DFT results

Q: What does rev-vdW-DF2 give for the band of the Ge-H stretch of GeH2 bonded to two Si (the lower in wavenumber of 2 such; one mode per cell) at the reacting site before the step Cl* + H* → HCl(g) (with one atom from each of two neighbouring top atoms that aren't dimerised (GeH-Cl and GeH-H); each site atom also has an outer H) on Si(001)-2×1 with all other surface sites capped by H (computational cell 2.4 nm² in area)?
A: The ω_harm is 2002 cm⁻¹.

Q: What does r2SCAN+rVV10 give for a gain peak (mostly the antisymmetric C-H stretch of CH3 bonded to O; the higher in wavenumber of 2 such) in the infrared difference spectrum (after less before, reacting groups only, field normal to the surface, 20 cm-1 line width) of the step O-H* + SiPh(OMe)3 → O-SiPh(OMe)2* + MeOH on amorphous SiO2 with 4.1 OH per nm² (1.5 nm² cell) (remark: such values missed their lab check in r2SCAN+rVV10; one small patch, and a learned potential made the glass; the product may have lower forms)?
A: The ω_harm is 3108 cm⁻¹.